HSE06 hybrid DFT predicts that SrMn3(BO3)4 in C2 has a calculated band gap of 0.92 eV. HSE06 hybrid DFT gives NaTl2SbCl6 in P21/c a calculated band gap of 3.94 eV. r2SCAN meta-GGA gives monoclinic calcium yttrium niobium oxide (Ca<sub>2</sub>YNbO<sub>6</sub>) in Pc a calculated band gap of 4.29 eV. HSE06 hybrid DFT gives trigonal lanthanum aluminum molybdenum oxide (LaAlMoO<sub>6</sub>) in P312 a calculated band gap of 3.66 eV. HSE06 hybrid DFT gives chalcopyrite CaGeN<sub>2</sub> a calculated band gap of 4.03 eV. HSE06 hybrid DFT predicts that C8H11N3O4Zn in P-1 has a calculated band gap of 4.16 eV. r2SCAN+rVV10 predicts that trigonal PbIBr in P3m1 has a calculated band gap of 2.75 eV. HSE06 hybrid DFT gives tetragonal silver copper bromide (Ag<sub>2</sub>CuBr<sub>4</sub>) in I-42m a calculated band gap of 1.44 eV.